First-principles data

4H-SiC, N_C–Hᵢ complex, 4H polytype, charge 0, Cs symmetry, local vibrational mode: the 2nd highest of 4; RPBE at r2SCAN's lattice; ν_harm: 1470 1/cm
clean Cu(111), reaction HfCp(NMe2)3 → Hf(C5H5)(NMe2)2* + NMe2* (HfCp(NMe2)3 = (cyclopentadienyl)tris(dimethylamido)hafnium) at a full inhibitor layer of ethanethiol (bound by EtSH → C2H5S* + ½ H2; 6.1 per nm²), less one molecule per cell,, 1.48 nm² supercell, gas pressure 10 Pa; transition-state theory on rev-vdW-DF2//r2SCAN+rVV10 (remark: not checked against measurements; a surface atom is drawn up, over an unknown barrier; from a constrained structure, not a true saddle; the final products' energy is unknown; with estimated vibrations); lg(r_net / s⁻¹) per site, competing pathways excluded, T = 150 °C: -30.9; lg(r_net / s⁻¹) per site, competing pathways excluded, T = 250 °C: -26.0; lg(r_net / s⁻¹) per site, competing pathways excluded, T = 350 °C: -22.7
gaseous Cu(CNMe), name: (methyl isocyanide)copper; binary-encounter-Bethe (BEB) theory on Hartree-Fock orbitals with an ωB97M-V threshold (remark: not checked against measurements; Hartree-Fock's electronic state may differ from DFT's); total cross section for ionization by electron impact at 50 eV: 9.03 Å²; total cross section for ionization by electron impact at 70 eV: 9.50 Å²; total cross section for ionization by electron impact at 100 eV: 9.38 Å²; total cross section for ionization by electron impact at 200 eV: 7.96 Å²; total cross section for ionization by electron impact at 500 eV: 5.16 Å²; total cross section for ionization by electron impact at 1000 eV: 3.31 Å²
gas-phase reaction SiH3(NsBu2) → SiH(NsBu2) + H2; ωB97M-V//PBE0-D3(BJ) (remark: this method missed its lab check); one-step activation enthalpy at 298 K: 246.4 kJ/mol; Gibbs free energy of activation at 298 K and 1 bar (one step): 249 kJ/mol; Gibbs free energy of activation at 500 K and 1 bar (one step): 249 kJ/mol; Gibbs free energy of activation at 700 K and 1 bar (one step): 250 kJ/mol
hydroxylated m-HfO₂(1̄11) slab with 2.3 singly coordinated and 2.3 bridge-bonded OH groups per nm² of surface, surface O atom (bonded to H and 2 Hf; 0.3 Å below the adsorbate-free surface's top heavy atom) beside intact adsorbed aniline, areal coverage of 0.76 per square nanometer; HSE06 ΔSCF on r2SCAN+rVV10 geometries (remark: its lab check passed, but had no case like this); oxygen 1s ionisation energy referred to the adsorbate-free surface's vacuum level after calibration against a single measured line: 536.36 eV; O 1s BE shift from the substrate signal: 1.16 eV
a-In–Ga–Zn–O with cation ratio In:Ga:Zn = 3:1:2, O atom (bonded to 4 In; 2.96 Å from the defect) at an O vacancy holding one H (charge -1; as H on metal; the missing O was bonded to 3 In and 1 Zn; nearest metals In at 1.7 Å, In at 2.1 Å, In at 2.5 Å, In at 2.7 Å and Zn at 3.7 Å); LAK on r2SCAN geometries (remark: such values missed their lab check; a learned potential made the glass; it may ionize in a larger cell; metals trap two of the electrons, and in HSE06 such forms are almost never as stable as charge +1); C_Q (e²qQ/h) of ¹⁷O: 2.42 MHz
corundum (Al₂O₃), Ce_Al center, charge state +1, free-carrier scattering neglected, directionally averaged; r2SCAN + T-matrix and Boltzmann transport (remark: this method missed its lab check on dopants that give free carriers; the defect's scattering is probably a little low; may not be converged in the phonon mesh); threshold defect concentration (10% decrease in lattice thermal conductivity κ_lat, 300 K): 1.3e+19 per cm³; threshold defect concentration (50% decrease in lattice thermal conductivity κ_lat, 300 K): 2.3e+20 per cm³
Y-doped rocksalt AlN with 25% of the cation sites substituted, zero pressure, one Al₃₆Y₁₂N₄₈ SQS; r2SCAN (remark: not checked against measurements); cell parameter a: 4.348 angstrom
non-crystalline InGaZnO₄ formed by cooling at 270 kelvin per picosecond, Ga atom (bonded to 5 O; 3.32 Å from the defect) at interstitial H (charge -1; as H on metal; nearest metals Ga at 1.6 Å, Zn at 2.5 Å, Zn at 2.8 Å, Ga at 3.1 Å and Ga at 3.2 Å); LAK on r2SCAN geometries (remark: such values missed their lab check; a learned potential made the glass; usually not the lowest form at this charge); ⁷¹Ga quadrupolar coupling constant C_Q: -12.0 MHz
clean W(110), (cyclopentadienyl)tris(dimethylamido)hafnium adsorbed on a full inhibitor layer of bis(dimethylamino)dimethylsilane (bound by SiMe2(NMe2)2 → SiC4H12N* + C2H6N*; 1.3 per nm²), less one molecule per cell,, 1.48 nm² periodic slab model; transition-state theory on optB88-vdW//r2SCAN+rVV10 (remark: not checked against measurements; with estimated vibrations); molecular desorption activation energy from the local Arrhenius slope at 250 °C: 1.87 eV; log10 k_des (k_des in s⁻¹) for desorption of the intact molecule at 150 °C: 1.8; log10 k_des (k_des in s⁻¹) for desorption of the intact molecule at 250 °C: 6.0; log10 k_des (k_des in s⁻¹) for desorption of the intact molecule at 350 °C: 8.9
Al₃Sc (space group Pm3̄m), Oᵢ center, energetically preferred site, O with 3 Al and 1 Sc neighbors, H₂O as the O source, H₂ released; r2SCAN+rVV10 on rescaled r2SCAN geometries (remark: not checked against measurements); solution energy without ZPE correction: -0.66 eV; ZPE-corrected solution energy (ZPE from r2SCAN): -0.87 eV
Ir 3-atom cluster on α-cristobalite SiO₂(101) with 4.9 Cl per square nanometre, most stable configuration found, no reaction with the surface; rev-vdW-DF2 (remark: the same calculation in r2SCAN+rVV10 missed its lab check; rests on an intact structure that is metastable against reacting with the surface); average adatom–adatom binding energy per atom of the cluster, isolated-adatom reference (positive = attractive): 1.77 eV; energy per atom relative to the bulk metal: 4.18 eV; per-atom atomisation energy of the adsorbed cluster into gas-phase atoms, leaving the clean slab: 3.53 eV
gaseous SnH3(SiMe3)⁻, doublet, anion of: trihydrido(trimethylsilyl)tin; ωB97X-D3(BJ) (remark: the ion is at best metastable); shortest central atom–ligand distance d(Sn–H): 1.759 angstrom; center-to-ligand d_max(Sn–H): 1.868 angstrom; Sn–Si interatomic distance: 2.718 angstrom; smallest angle subtended at tin by two bonded hydrogen atoms: 95 °; max. bond angle H-Sn-H: 100 °; minimum bond angle θ(H–Sn–Si): 97 °
a 5-atom Pd cluster on bare θ-TaN(0001), ending in Ta, lowest form found, unreacted with the surface; RPBE (remark: the same calculation in r2SCAN+rVV10 missed its lab check; a larger cell may hold a lower, longer shape; this method wrongly makes the bulk metal magnetic); energy per atom relative to the bulk metal: -1.21 eV
an O vacancy near the interface of Al2O3 on Si(001), 3.8 Å into the amorphous Al2O3 from interface 2, the lower (001) face of Si against Al2O3, at a site bonded to 3 Al; TASK (remark: one site in one model; shallow levels aren't counted; includes a wider rearrangement of the stack; a lower structure may be missing); q(E_F = E_VBM), Si: 2 e; stable charge state at the Si CBM: 0.00 e
the gas-phase dissociative ionization e⁻ + EtCOOH → CH2C(O)OH + CH3⁺ + 2 e⁻, parent molecule: propionic acid; ωB97M-V//ωB97X-D3(BJ); reaction threshold energy from thermochemistry at 0 K: 13.43 eV